Calculated properties

Crystal	Case	Functional	Remark	Result
amorphous Ga-Zn oxide (Ga:Zn = 1:2)	O atom (bonded to 1 Ga and 2 Zn; to 1 Ga and 3 Zn without the defect; 3.02 Å from the defect) at an O vacancy holding one H (charge -1; as H on metal; the missing O was bonded to 1 Ga and 3 Zn; nearest metals Zn at 1.8 Å, Zn at 1.9 Å, Zn at 1.9 Å, Ga at 2.3 Å and Zn at 3.2 Å)	r²SCAN	not checked against measurements; a learned potential made the glass; metals trap two of the electrons, and in HSE06 such forms are almost never as stable as charge +1; without the cell's charged background, about 0.2 eV higher per unit of positive charge; with the core hole its sign may differ	initial-state O 1s binding-energy shift (relative to its element's mean in the defect-free film) -0.07 eV; initial-state O 1s binding-energy shift (relative to the same atom without the defect) -0.22 eV
adsorbate-free Mo(110)	O atom (in C11H10Co2O5; bonded to C, and to 2 Mo of the surface) of the adsorbed product of the step CCTBA → CO* + C11H10Co2O5* (CCTBA dissociates at its Co-C bond), coverage 0.89 per nm²	r2SCAN on r2SCAN+rVV10 geometries	the product may have lower forms	Bader charge of O (ground state) -1.14 e; Bader charge of O (with the core hole, counting its charge) -0.76 e; adsorbate's gain of Bader electrons with the core hole (which overstates the charge transfer) 0.86